Calculated properties

Crystal, System, Functional, Remark, Result
gas-phase abstraction Ru(PhEt)(chd) + CH3 → Ru(cyclo[CH2CHCHCHCHCH])(PhEt) + CH4, "PhEt: ethylbenzene, chd: 1,3-cyclohexadiene", PBE0-D3(BJ)//ωB97X-D3(BJ), the same calculation in ωB97M-V missed its lab check on transition metals' reaction enthalpies, reaction enthalpy ΔHr (298 K) -78.0 kJ/mol
amorphous HfF4, "reaction Hf* + 4 F* + 4 CH4(g) → Hf vacancy + Hf(CH3)4(g) + 4 HF(g) at a top Hf atom (originally bonded to 6 F), in-plane supercell area: 1.39 nm2", ωB97M-V//r2SCAN+rVV10, r2SCAN+rVV10 missed its lab check on which materials etch; one site of one small amorphous model, ΔE_overall per atom removed 12.63 eV
O-vacancy defect in a-In-Ga-Zn-O of metal composition In:Ga:Zn = 2:3:1 (atomic), "Fermi level at the conduction band minimum (CBM), statistics over 32 possible electron trap sites", HSE06 (relaxed in HSE06), a learned potential made the glass; not checked against measurements, fraction of sites for which q = +2 is the stable charge state 50 %; fraction of sites for which q = 0 is the stable charge state 50 %
third intermediate in the aqueous cleavage of the Si-O bond of SiF3-OSi(OH)2F (a cluster model of SiO2) by acid hydrolysis with H3O⁺, "3 further explicit waters, etchant at 1 mol/L, associative path; at this point: adduct", ωB97M-V/SMD//B3LYP-D4, -, Wiberg bond order (WBO) of the silicon–oxygen bond to the leaving group 0.37; intrinsic atomic orbital (IAO) charge on the Si center 2.06 e; q_IAO(leaving O) -0.85 e